Calculated properties

When thallium-doped R3m InGaZnO4 with a dopant concentration of 1.4×10²¹ cm⁻³ (11.1% of the indium sites) (Ga/Zn layer-ordered crystal, periodic neutral dopants, pristine r2SCAN cell, no SOC) is calculated with r2SCAN (remark: the same calculation in HSE06 missed its lab check), the computed change in the band gap on doping (between the host-like band edges) is -0.128 eV. We ran LAK on r2SCAN geometries on InAs (F-43m) with C on 3.7% of the As sites (6.6×10²⁰ cm⁻³) (periodic array of neutral dopants, at the undoped r2SCAN+rVV10 lattice, no spin-orbit coupling) (remark: the same calculation in HSE06 missed its lab check) and found that its computed change in the band gap on doping (between the host-like band edges) is -0.140 eV.